DFT results

Task: estimate the HSE06 result for Al₂In₂NP₃ [Amm2, No. 38] (-4.5% biaxial strain in the (001) plane).
Answer: calculated E_g 0.00 eV

Task: estimate the WC+SOC result for In2Se [P-3m1].
Answer: average DOS within approximately ±0.2 eV of the Fermi level 0.309 states/eV per atom and mean Fermi velocity ⟨v_F⟩ 8.322 10⁵ m/s